Computed values

formula & symmetry & system & method & remark & calculated band gap [eV] & experiment \\
\hline
Ba₂CN₂I₂ & C2/m & (010) surface, 11.9 Å thick layer & HSE06 & doubtful: the cells may differ in a second way, such as a distortion that only some of them made, so their differences needn't come from the stated change & 4.14 & - \\
RbKSrCr₂O₈ & R3m & - & MN12-SX & - & 4.56 & - \\
Sc₃BC₃ & - & (110) film, with a thickness of about 12 Å, orientation given in the ordered crystal's own axes & HSE06 & - & 0.00 & - \\
Sc₃PdAl₃Si₂ & P6̄2m & - & HSE06 & - & 0.00 & - \\
Ca₃Zn₂Ga & P3̄m1 & - & WC & - & 0.00 & - \\
Y₈C₂Bi₃Sb & Amm2 & - & r²SCAN+SOC & - & 0.00 & - \\
BiAlO₃ & Pcca & - & PBEsol & - & 2.22 & - \\
AgCu₂AsSe₄ & Fmm2 & - & rVV10 & - & 0.00 & - \\
InAlPSb & Cc & (010) surface, 12.7 Å thick layer & r²SCAN & - & 1.26 & - \\
Ti₂VMo₂ & R3̄m & (0001) surface, 18.0 Å thick layer & PBEsol & - & 0.00 & - \\
SbVO₄ & Cmc2₁ & - & HSE06 & - & 2.62 & - \\
bismuth phosphate (BiPO₄) & Cmcm & (100) surface, 7.0 Å thick layer & HSE06 & - & 5.34 & bulk BiPO4 (phase not stated): band gap 3.7 eV \\
CdAlCl₄ & P1̄ & sheet, 1 layer thick & sX-LDA & - & 3.48 & - \\
MgYAuCu & - & (110) film, ca. 7 Å thick, outermost gold exchanged for lithium & HISS+SOC & - & 0.00 & - \\
Sr₄Sb₂N & - & (100) film, approximately 10 Å thick, indexed in the ordered unit cell, with P on the outermost Sb sites & PBEsol & - & 0.00 & - \\
Sc₂W₂C₃ & C2/m & (001) surface, 10.3 Å thick layer & HSE06 & - & 0.00 & - \\